DFT results

CaC2-type lanthanum carbide by PBEsol, quasi-harmonic to first order -> mean linear thermal expansion at 300 K by PBEsol 9.3 10⁻⁶/K, mean linear thermal expansion from 300 to 1000 K by PBEsol 10.2 10⁻⁶/K, mean Grüneisen parameter at 300 K by PBEsol 1.35, thermal pressure coefficient at 300 K by PBEsol 2.67 MPa/K
(01-15) SnCa2C6O6N6 surface (space group #148) by r2SCAN -> surface energy 0.2 J/m²
scandium monocarbide (space group #15) by r2SCAN -> formation energy -0.6 eV per atom
BaZnO2 (space group P3121) by HSE06, with a core hole and no reference -> mean O 1s binding energy with a core hole in HSE06 526.44 eV
AgRh4P12 (space group #204) by r2SCAN+rVV10 -> shear modulus 97 GPa, Young's modulus 245 GPa
Ta2SrN4 (space group #62) by r2SCAN with the gap of HSE06, with independent particles -> film's extinction coefficient k at 193 nm 1.45, film's refractive index n at 193 nm 2.11
InGaP2 (space group P-4m2) by r2SCAN -> volume 23 Å³ per atom
(0 2 1) aluminium tetraoxycarbide surface (space group #36) by r2SCAN (remark: may be polar) -> surface energy 1.9 J/m²